| Formula | Space group | Theory | Mean density of states in a window of roughly ±0.4 eV centred on E$_F$ [states/eV per atom] |
|---|---|---|---|
| TiMo$_3$CN$_3$ | P3m1, trigonal | revTPSS | 0.491 |